Simulation summary

[r2SCAN+rVV10 shifted to the HSE06 gap] Br2 H6 N2 Pb1 [C2/m]: zero-frequency electronic refractive index = 1.84, high-frequency relative permittivity = 3.39, 589 nm refractive index = 1.90, optical birefringence (λ → ∞) = 0.179, birefringence Δn at 589 nm = 0.212, constringence = 20
[r2SCAN+rVV10 shifted to the HSE06 gap] Au1 Br4 K5 [C2/m]: zero-frequency electronic refractive index = 1.74, high-frequency relative permittivity = 3.03, 589 nm refractive index = 1.80, optical birefringence (λ → ∞) = 0.014, birefringence Δn at 589 nm = 0.025, constringence = 17
[r2SCAN+rVV10] La3 Mg1 N1 [Cmmm]: average QTAIM charge of La = 0.89 e, average QTAIM charge of Mg = -0.84 e, average QTAIM charge of N = -1.84 e
[r2SCAN+U+rVV10 shifted to the HSE06 gap] CoTc2O8 [P-3m1]: zero-frequency electronic refractive index = 2.17, high-frequency relative permittivity = 4.72, 589 nm refractive index = 2.29, optical birefringence (λ → ∞) = 0.035, birefringence Δn at 589 nm = 0.060, constringence = 13
[r2SCAN+U] Ac3 Co1 O9 Zn2 [P-3m1]: magnetic moment = 0.0 μB per atom
[DFT (r2SCAN)] YCo4Sb2 [P42/mnm]: bandgap calculated with spin–orbit coupling (SOC) = 0.00 eV
[DFT (r2SCAN)] La3Sb5O12 [I-43m]: modulus of hydrostatic compression = 57.9 GPa
[r2SCAN+rVV10] Ag1 Sr1 Te3 Y1 [Cmcm]: band center ε_5p − E_VBM of occupied Te states = -2.36 eV